Q: What does r²SCAN+rVV10 give for the 121Sb Mössbauer parameters of rhombohedral GaSn4Sb5 [R3m, No. 160]?
A: The ⟨δ⟩ relative to InSb is -0.70 mm/s.

Task: estimate the r²SCAN result for orthorhombic Ti6TaIr5 [Cmmm, No. 65].
Answer: imaginary dielectric function ε2 (interband only) at 3 eV 17 and imaginary dielectric function ε2 (interband only) at 5 eV 14

Q: What does r²SCAN+rVV10 give for monoclinic In3Te2Se2 [C2/m, No. 12]?
A: The C11 is 80.6 GPa, the C12 is 27.4 GPa, the C13 is 29.4 GPa, the C22 is 92.1 GPa, the C23 is 24.3 GPa and the C33 is 78.4 GPa.

Task: estimate the r²SCAN result for orthorhombic Ti12AlSn3 [Pmmm, No. 47].
Answer: total magnetic moment per atom 0.75 μB/atom

Task: estimate the r²SCAN result for La3MnPt8 [R3m].
Answer: total magnetic moment per atom 0.40 μB/atom

Q: What does r²SCAN+rVV10 give for monoclinic C8H17N5O5Zn [C2, No. 5]?
A: The occupation n_2p per N atom is 3.4, the centroid of the occupied N 2p PDOS (E_VBM = 0) is -4.22 eV, the occupation n_1s per H atom is 0.6 and the centroid of the occupied H 1s PDOS (E_VBM = 0) is -5.46 eV.

Q: What does r²SCAN give for BeCrCm3S7 [P63]?
A: The total moment μ_tot is 0.00 μB per formula unit.

Q: What does r²SCAN give for orthorhombic SrYAg10 [Pmmm, No. 47]?
A: The imaginary dielectric function ε2 (interband only) at 0.5 eV is 71, the imaginary dielectric function ε2 (interband only) at 0.75 eV is 42, the imaginary dielectric function ε2 (interband only) at 1 eV is 25, the imaginary dielectric function ε2 (interband only) at 1.25 eV is 19, the imaginary dielectric function ε2 (interband only) at 1.5 eV is 13 and the imaginary dielectric function ε2 (interband only) at 2 eV is 6.3.